First-principles data

[r2SCANh] Ga15 O32 Sb1 Zn8 [R-3m]: net spin moment = 0.00 Bohr magnetons per atom
[r2SCAN] Pd2ZnSi [Cmcm]: net spin moment = 0.00 Bohr magnetons per atom
[r2SCAN] Ge1 Li2 S3 [Cmc2₁]: net spin moment = 0.00 Bohr magnetons per atom
[r2SCAN] Ag3 Au3 Li1 [Cmmm]: net spin moment = 0.00 Bohr magnetons per atom